First-principles data

PtNi3Si4 (space group Pm, no. 6) by DFT-PBE -> electronic DOS in a window of about ±0.4 eV centered on the Fermi energy 0.273 states/eV per atom
CSi2N4(010) (space group P2_1/m, no. 11), slab thickness = 6.9 Å by HSE06@PBE -> ionization energy 6.06 eV
Zn6S5Te (space group P3m1, no. 156), Sb_Zn (site 2 of 6), sublattice concentration 1/18 by DFT-PBE -> unit-cell parameter a 3.972 Å, lattice parameter c 19.57 Å, average of the 4 shortest interatomic distances from the doping site 2.797 Å, relative change in mean atomic volume 2.742 %
CO2 (carbon dioxide) (space group P3_121, no. 152), (0001)-oriented surface, slab thickness = 6.1 Å by PBE+D3(BJ) -> theoretical minimum direct energy gap 5.325 eV